Calculated properties

Crystal  Space group  System  Method  Remark  In 3d XPS chemical shift vs. the mean of all indium sites in the defect-free crystal [eV]
IGZO (InGaZnO<sub>4</sub>)  P2/m, #10  gallium self-interstitial (Ga<sub>i</sub>), Ga and Zn ordered in rows, charge +1, on the In site with 6 O at 2.15 to 2.21 Å, atom: In with 4 O at 2.10 to 2.17 Å, 3 Ga at 2.39 to 2.96 Å and 1 Zn at 2.94 Å, part of the defect  HSE06 ΔSCF on r2SCAN geometries  such values missed their lab check, which had only other elements; metastable, as the same atoms form a lower defect  -0.27